{"formula": "Cu(hfac)2 adsorbed on Al-terminated θ-CuAl2(001) precovered with 15.9 Al per nm²", "case": "1.83 nm² cell, hfac: hexafluoroacetylacetonate", "xc": "rev-vdW-DF2", "remark": "this method missed its lab check on clean surfaces; it may split as it lands; it binds differently on the clean surface", "change in adsorption energy from the clean surface (positive if weaker) [eV]": 1.54}